Computed values

At the HISS level, the near-interface V_Ga-3H complex at Al2O3 on GaN(0001) (0.8 Å deep in GaN, interface 1, Ga-face (0001) GaN/Al2O3) (remark: one site in one model; a metastable level in HSE06; the defect moves or rebonds away from this site; includes a wider rearrangement of the stack; an unsure charge correction; its depth differs with its charge; the same calculation in HSE06 missed its lab check) shows a thermodynamic charge transition level ε(+5/+4) referenced to the GaN valence band maximum of 0.93 eV.